Calculated properties

| Formula | Case | Method | Remark | Result |
|---|---|---|---|---|
| Si(100)-(2×1) with F-saturated dimers (1 F on each dimer Si) | one impact of a neutral 5 eV F atom, normal incidence, impact parameter 1.31 Å to Si (2.5 Å below the top) and 0.63 Å to another Si (3.9 Å below the top), slab at 0 K, depths below the host's highest atom, negative above it | r2SCAN molecular dynamics | one trajectory, not a mean | potential energy change ΔV at 1.2 fs along the trajectory -0.24 eV; potential energy change ΔV at 9.9 fs along the trajectory -0.25 eV; potential energy change ΔV at 18.5 fs along the trajectory -0.25 eV; potential energy change ΔV at 27 fs along the trajectory -0.40 eV; potential energy change ΔV at 35.4 fs along the trajectory -1.04 eV; potential energy change ΔV at 43.3 fs along the trajectory -2.08 eV |
| Mo(110), with half a layer of O in threefold hollows (2×1), then modified (added F: 3.6 per nm²) | recoil ejection of F from the surface, kick along the outward normal to the F atom, which has 3 F-Mo bonds to the surface and is outermost, 1.12 nm² cell at 0 K, one trajectory after a recoil of 5.296 eV | r2SCAN molecular dynamics | - | potential energy change ΔV at 7.57 fs along the trajectory 0.92 eV; potential energy change ΔV at 16.35 fs along the trajectory 2.31 eV; potential energy change ΔV at 25.29 fs along the trajectory 3.24 eV; potential energy change ΔV at 38.72 fs along the trajectory 3.93 eV; potential energy change ΔV at 54.82 fs along the trajectory 4.23 eV |